{"compound": "dissociation of Si₂Cl₆* into SiCl₂SiCl₃* and Cl* on the Si-terminated (112) surface of tetragonal MoSi₂ precovered with 6.5 Cl atoms/nm²", "system": "periodic surface cell of 1.24 square nanometres", "method": "harmonic transition-state theory on r2SCAN+rVV10//rev-vdW-DF2", "remark": "the same calculation in rev-vdW-DF2 missed its lab check on clean surfaces' barriers; the surface itself rearranges; the saddle has no imaginary mode on a rigid slab; the layer rearranges into a higher form than its reference, and a lower one may exist; may include a further rebuilding of the surface; the barrier may be too low, as DFT didn't follow the whole path; may be too fast, as any rise to the separated fragments isn't counted", "log10 of the forward rate coefficient in s⁻¹ at 200 °C": -5.4, "log10 of the forward rate coefficient in s⁻¹ at 300 °C": -2.2, "log10 of the forward rate coefficient in s⁻¹ at 400 °C": 0.1}